Calculated properties

1. monoclinic La2C2O [No. 15], (010) surface, t_film = 4.3 Å: PBEsol E_surf 0.87 J/m2
2. tetragonal In2PdRh [No. 123], Sn_In defect, 1 out of 16: optB88-vdW (remark: doubtful: it includes the strain energy of another functional's geometry) energy of substitution 0.32 eV